First-principles data

DFT-PBEsol predicts that an ultrathin sheet of MoS2 (uniaxially strained in-plane by +1.6%, normal to a shortest lattice vector) has a calculated bandgap of 1.74 eV. DFT (r2SCAN) gives Ge2Sn3 (R-3m) an average DOS within approximately ±0.2 eV of the Fermi level of 0.138 states/eV per atom. MACE-MPA-0 (machine-learned potential) gives ZnMgTe2 (R3m) a volume of 32.2 Å3/atom. r²SCANh predicts that GaInAs2 (P3m1) ((0001) biaxial strain, ε = -0.5%) has a calculated E_g^dir of 0.304 eV. In experiments on unstrained Ga0.5In0.5As (alloy, F-43m), the band gap is 0.81 eV. MACE-MPA-0 (machine-learned potential) gives Sc4HfGeSi2O14 (Cm) (remark: without LO-TO splitting) a maximum zone-center phonon frequency (no LO-TO splitting) of 995 cm^-1. DFT-PBEsol gives Bi4Mn2CaBa (P4mm) ((100) biaxial strain, ε = -2%) (remark: not the ground state) a volume of 27.7 Å3/atom. PBE+D3(BJ) gives CdPTe3 (C2/m) ((001) biaxial strain, ε = -4.5%) (remark: doubtful) an elastic strain energy of 31.58 meV atom⁻¹. DFT-PBEsol predicts that MoWO5 (I4mm) has an average DOS within approximately ±0.2 eV of the Fermi level of 0.394 states/eV per atom. revPBE gives In2Pt (Fm-3m) a calculated bandgap of 0.00 eV. PET-OMat-S (machine-learned potential) gives Cu3Ba2As2O2 (I4/mmm) an isotropic shear modulus μ (Hill approximation) of 37.98 GPa, a Young's modulus (Voigt–Reuss–Hill average) of 95.02 GPa, a single-crystal elastic constant C11 of 126.5 GPa, a single-crystal elastic constant C12 of 40.10 GPa, a single-crystal elastic constant C13 of 45.56 GPa and a single-crystal elastic constant C33 of 73.55 GPa. DFT-PBE gives GaSrLi3Te4 (P-43m) a single-crystal elastic constant C44 of 7.87 GPa, an isotropic Poisson ratio (VRH) of 0.353, an isotropic aggregate V_P of 3.207 km s⁻¹, a polycrystalline transverse sound velocity of 1.529 km s⁻¹ and a Debye temperature derived from elastic moduli of 161.1 K. DFT-PBE gives TiZrBa2O6 (Fm-3m) a volume of 14.2 Å3/atom.